DFT results

## AuAg3Ba4 (space group Pm, #6)
r2SCAN results
ΔE_f: -0.4 eV/atom

## Sn2PuRbBr8 (space group P-1, #2)
r2SCAN+rVV10 shifted to the HSE06 gap results
n_∞: 1.91
electronic contribution to the dielectric constant: 3.67
real refractive index (589 nm): 1.96
birefringence in the long-wavelength limit: 0.069
birefringence value (Δn) at λ = 589 nm: 0.081
V-number: 26

## Dy3NTe3 (space group P21/c, #14)
r2SCAN+rVV10 results
ΔE_f: -1.8 eV/atom

## La2Ge2Te (space group R-3m)
r2SCAN+rVV10 results
unscreened intraband plasma energy: 3.41 eV
minimum unscreened plasma energy over polarizations: 1.57 eV
position of the lowest plasmon resonance: 14.10 eV
plasmonic quality factor −ε_1/ε_2 at 633 nm: 0.20
solar absorptivity of the opaque material: 49 %
visible light transmittance of a 10 nm film: 41 %

## CuZr2Sb3 (space group P-4m2, #115)
r2SCAN results
bulk elastic modulus: 98 GPa

## Cu2MnO4 (space group Fdd2)
r2SCAN+U results
average Bader charge of Cu: 1.20 e
average Bader charge of Mn: 1.81 e
average Bader charge of O: -1.05 e

## Pd3Sc3Ge2Si (space group P-62m, #189)
r2SCAN results
scandium electric field gradient (V_zz): -0.58 ×10²¹ V/m²
EFG asymmetry (Sc): 0.71
magnitude of the Sc quadrupole coupling constant: 3.11 MHz
highest-frequency Sc NQR line: 0.631 MHz
palladium electric field gradient (V_zz): 2.97 ×10²¹ V/m²
EFG asymmetry (Pd): 0.54

## PdIrZrHf (space group F-43m, #216)
r2SCAN results
ΔE_f: -0.8 eV/atom

## Re5Ce12C15 (space group P-62m, #189)
r2SCAN results
cerium 5d occupation number per atom: 2.1
Ce 5d-band center vs. E_F (occupied states): -2.95 eV
cerium 4f occupation number per atom: 1.1
Ce 4f-band center vs. E_F (occupied states): -0.60 eV
rhenium 5d occupation number per atom: 5.6
Re 5d-band center vs. E_F (occupied states): -3.24 eV

## Ba2Cu6GaSi (space group R-3m)
r2SCAN results
width of the energy range where the principal components of Re ε differ in sign: 0.00 eV
mean interband ε″ (800–2500 nm): 38

## PbSrTl2O6 (space group R3, #146)
r2SCAN + spin-orbit coupling results
spin splitting of the valence band: 25 meV
VB spin-splitting coefficient α: 0.13 eV Å
conduction-band spin splitting: 0.00 meV
spin-splitting strength α in the conduction band: 0.18 eV Å

## Au4Cu3Ti (space group Pmma, #51)
r2SCAN results
titanium 3d occupation number per atom: 2.9
Ti 3d-band center vs. E_F (occupied states): -2.45 eV
copper 3d occupation number per atom: 9.8
Cu 3d-band center vs. E_F (occupied states): -2.67 eV
gold 5d occupation number per atom: 9.7
Au 5d-band center vs. E_F (occupied states): -5.20 eV

## TiAl2Sr3O9 (space group P-3m1, #164)
r2SCAN results
400–700 nm absorption cross section per volume of a sphere in water in the small-particle limit: 3.4 μm²/μm³
700–1350 nm absorption cross section per volume of a sphere in water in the small-particle limit: 28 μm²/μm³

## RhIr2Pt2 (space group C2/m)
r2SCAN results
interband imaginary permittivity ε″ at 3 eV: 15
interband imaginary permittivity ε″ at 5 eV: 4.3

## Hf2ScSi2 (space group P4/mbm, #127)
r2SCAN results
magnetization M: 0.1 μ_B/atom

## Au2SrBa4O8 (space group I4/mmm, #139)
r2SCAN results
bulk elastic modulus: 89 GPa

## Ga2MnSbO8 (space group Cmmm, #65)
r2SCAN+U results
slope of ln(magnetic moment) vs. ln(volume): 0.95
bulk modulus −V(∂P/∂V): 205 GPa

## MnRbBr3 (space group P63cm, #185)
r2SCAN+U+rVV10 results
bulk elastic modulus: 19 GPa

## GaZnON (space group Pmc21, #26)
r2SCAN results
stiffness matrix element C11: 267 GPa
stiffness matrix element C12: 127 GPa
stiffness matrix element C13: 100 GPa
stiffness matrix element C22: 254 GPa
stiffness matrix element C23: 89.5 GPa
stiffness matrix element C33: 290 GPa

## Tl2GeS3 (space group P-1)
r2SCAN+rVV10 results
stiffness matrix element C45: -0.6 GPa
stiffness matrix element C46: 0.5 GPa
stiffness matrix element C56: -0.3 GPa

## BaPuP2O8 (space group C2/m, #12)
r2SCAN results
n-type DOS effective mass: 17 m_e
N_c at room temperature: 1.8e+21 cm^-3
spacing of the two lowest conduction bands in the spin channel of the CBM: 0.50 eV
energy separation to the opposite-spin conduction band minimum: 0.93 eV
m_h*: 9.0 m_e
density-of-states mass m_d* for holes: 9.0 m_e

## FeP3 (space group P-1, #2)
HSE06 results
theoretical direct band gap: 1.99 eV
bandgap calculated with spin–orbit coupling (SOC): 1.85 eV

## LuAsP4 (space group P21/m, #11)
r2SCAN results
average volume per atom: 20 A^3/atom

## Li2Be2S3 (space group C2/c)
r2SCAN results
average volume per atom: 15 A^3/atom

## Sc2ZrAuN (space group P4/mmm)
r2SCAN results
closest Sc–N contact distance: 2.18 Å
closest Zr–N contact distance: 2.23 Å
closest Zr–Au contact distance: 3.09 Å

## C4H5NO2S2 (space group P212121, #19)
r2SCAN + spin-orbit coupling results
spin splitting of the valence band: 0.00 meV
conduction-band spin splitting: 1 meV

## Sn3TeS2 (space group Immm, #71)
r2SCAN+rVV10 results
Te 5p-band center vs. E_F (occupied states): -3.54 eV
sulfur 3p occupation number per atom: 4.6
S 3p-band center vs. E_F (occupied states): -3.83 eV

## ordered RuBr0.5Cl2.5 (space group Pmmn, #59)
r2SCAN+rVV10 results
average Bader charge of Ru: 1.08 e
average Bader charge of Br: -0.23 e
average Bader charge of Cl: -0.39 e

## Zn4YCa3 (space group P4/mmm, #123)
r2SCAN results
width of the energy range where the principal components of Re ε differ in sign: 0.00 eV
mean interband ε″ (800–2500 nm): 25

## Sn4AuIr (space group P4/mmm, #123)
r2SCAN results
plasma frequency: 5.13 eV
root mean square (RMS) electron velocity on the Fermi surface: 8.14 ×10⁵ m/s
ρλ: 16.2 ×10⁻¹⁶ Ω m²
smallest principal plasma frequency: 4.88 eV
Drude plasma energy (maximum over directions): 5.60 eV
product of resistivity and electron mean free path along the most favourable axis: 13.5 ×10⁻¹⁶ Ω m²

## Hf8C3P2N3 (space group P-3m1)
r2SCAN results
λ_dip (reflectance): 720 nm
dip reflectance: 57 %

## UCrLi2Se4 (space group P2/m, #10)
r2SCAN results
Cr 3d partial density of states at the Fermi level per eV per Cr atom: 0.42
U 6d partial density of states at the Fermi level per eV per U atom: 0.080
U 5f partial density of states at the Fermi level per eV per U atom: 1.10
Se 4p partial density of states at the Fermi level per eV per Se atom: 0.087